Simulation summary

Task: estimate the r²SCAN result for Sc2Ga5Sn (No. 123).
Answer: formation energy -0.4 eV per atom

Task: estimate the r²SCAN result for Ba3Hf2SbO9 (P3m1).
Answer: density 7.71 g/cm³, energy above competing phases 35 meV/atom and cohesive energy 6.29 eV/atom

Q: What does HSE06 give for BaNH (R3m)?
A: The calculated band gap is 2.5 eV.

Q: What does r²SCAN give for HgNbO3 (No. 14)?
A: The net magnetic moment is 0.0 μB per atom.

Experiment gives ZrO2 (baddeleyite, P21/c) a density of 5.826 g/cm³. Experiment gives ZrO2 (phase not stated) a cohesive energy of 7.6 eV per atom.
Task: estimate the r²SCAN+rVV10 result for anatase-type zirconium(IV) oxide (No. 141).
Answer: density 4.78 g/cm³, energy above competing phases 76 meV/atom and cohesive energy 7.62 eV/atom

Task: estimate the HSE06+D3 result for Rb2P2S6 (No. 71).
Answer: volume 26 Å³ per atom

Q: What does r²SCAN+rVV10 give for yttrium oxytelluride (Y2O2Te) (No. 139)?
A: The net magnetic moment is 0.0 μB per atom.

Task: estimate the r²SCAN+rVV10, from the Fermi surface result for Rh3Ga2Pb (No. 191).
Answer: mean plasma frequency 3.91 eV